Simulation summary

PBEsol ΔSCF on HSE06 geometries gives a Hf atom (bonded to 6 O at 2.07 to 2.37 Å; 2.5 Å from the defect's centre; 3.5 Å into the amorphous HfO2 from the interface) at an O vacancy (charge -2; spin moment 2 μB; 5.1 Å into the amorphous HfO2 from the interface) in a stack of amorphous Al2O3 with an amorphous HfO2 overlayer (remark: atoms' shifts narrowly missed their lab check; one small model of the interface; includes a wider rearrangement of the stack; the frozen core made Hf's shifts 21% too large in test molecules) a Hf 4f initial-state shift with respect to the average binding energy in the interior of the amorphous HfO2 without the defect of -0.66 eV and a Hf 4f final-state shift, referenced to the mean peak position in the interior of the pristine amorphous HfO2 of -0.80 eV.